First-principles data

compound; space group; functional; remark; result
wurtzite-stannite Ag₂ZnGeS₄; -; r²SCAN; -; "electronic part of the relative permittivity (ε_el) 6.32; ionic dielectric constant 2.63; refraction index 2.51; birefringence magnitude 0.110; normal-incidence reflectivity from ε_∞ 0.186; optical polarizability 26.2 Å³ per formula unit"
Ca2ZrTiO6; P21/c; r²SCAN; -; "electronic part of the relative permittivity (ε_el) 4.85; ionic dielectric constant 55.8; refraction index 2.20; birefringence magnitude 0.018; normal-incidence reflectivity from ε_∞ 0.141; optical polarizability 16.1 Å³ per formula unit"
Mg₃ZnS₄; No. 215; HSE06; -; "electronic part of the relative permittivity (ε_el) 4.06; refraction index 2.02; birefringence magnitude 0.000; normal-incidence reflectivity from ε_∞ 0.113; optical polarizability 21.1 Å³ per formula unit"
Ga2Ge2O7; C2/m; r²SCAN; has imaginary modes; "electronic part of the relative permittivity (ε_el) 3.57; refraction index 1.89; birefringence magnitude 0.053; normal-incidence reflectivity from ε_∞ 0.095; optical polarizability 13.6 Å³ per formula unit; wavenumber of the highest-lying longitudinal polar phonon 1134 1/cm"
boron thiophosphate; No. 23; r2SCAN and r2SCAN+rVV10; -; "electronic part of the relative permittivity (ε_el) 4.40; ionic dielectric constant 1.17; refraction index 2.10; birefringence magnitude 0.514; normal-incidence reflectivity from ε_∞ 0.126; optical polarizability 16.5 Å³ per formula unit"
CaTiN2; Pmmn; r²SCAN; -; "electronic part of the relative permittivity (ε_el) 7.52; ionic dielectric constant 21.6; refraction index 2.74; birefringence magnitude 0.203; normal-incidence reflectivity from ε_∞ 0.217; optical polarizability 8.73 Å³ per formula unit"
CuVO₃F; No. 2; HSE06; -; "electronic part of the relative permittivity (ε_el) 4.92; refraction index 2.22; birefringence magnitude 0.315; normal-incidence reflectivity from ε_∞ 0.143; optical polarizability 8.84 Å³ per formula unit"
weberite-type La₃NbO₇; No. 62; HSE06; -; "electronic part of the relative permittivity (ε_el) 4.27; refraction index 2.07; birefringence magnitude 0.035; normal-incidence reflectivity from ε_∞ 0.121; optical polarizability 20.7 Å³ per formula unit"
Y6CoBr10; P-1; HSE06; -; "electronic part of the relative permittivity (ε_el) 5.13; refraction index 2.27; birefringence magnitude 0.191; normal-incidence reflectivity from ε_∞ 0.150; optical polarizability 70.9 Å³ per formula unit"
Pb₅I₂F₈; No. 160; r2SCAN and r2SCAN+rVV10; has imaginary modes; "electronic part of the relative permittivity (ε_el) 4.42; refraction index 2.10; birefringence magnitude 0.034; normal-incidence reflectivity from ε_∞ 0.126; optical polarizability 37.9 Å³ per formula unit; wavenumber of the highest-lying longitudinal polar phonon 402 1/cm"
ZrTiMoO6; Pc; HSE06; -; "electronic part of the relative permittivity (ε_el) 5.84; refraction index 2.42; birefringence magnitude 0.133; normal-incidence reflectivity from ε_∞ 0.172; optical polarizability 15.4 Å³ per formula unit"
Ga₂Te₂S; No. 44; r2SCAN and r2SCAN+rVV10; -; "electronic part of the relative permittivity (ε_el) 7.94; ionic dielectric constant 3.41; refraction index 2.82; birefringence magnitude 0.197; normal-incidence reflectivity from ε_∞ 0.227; optical polarizability 23.6 Å³ per formula unit"
PbSe₃; No. 11; r2SCAN and r2SCAN+rVV10; -; "electronic part of the relative permittivity (ε_el) 16.7; ionic dielectric constant 14.4; refraction index 4.09; birefringence magnitude 0.807; normal-incidence reflectivity from ε_∞ 0.368; optical polarizability 23.7 Å³ per formula unit"
Ba₂AlMoO₆; No. 139; r2SCAN+U and HSE06; -; "electronic part of the relative permittivity (ε_el) 4.67; ionic dielectric constant 22.7; refraction index 2.16; birefringence magnitude 0.032; normal-incidence reflectivity from ε_∞ 0.135; optical polarizability 16.5 Å³ per formula unit"
Na₂SrMg(PO₄)₂; No. 15; HSE06; -; "electronic part of the relative permittivity (ε_el) 2.57; refraction index 1.60; birefringence magnitude 0.007; normal-incidence reflectivity from ε_∞ 0.054; optical polarizability 13.3 Å³ per formula unit"
MnGeS4; C2/m; HSE06; -; "electronic part of the relative permittivity (ε_el) 10.3; refraction index 3.21; birefringence magnitude 1.244; normal-incidence reflectivity from ε_∞ 0.275; optical polarizability 20.7 Å³ per formula unit"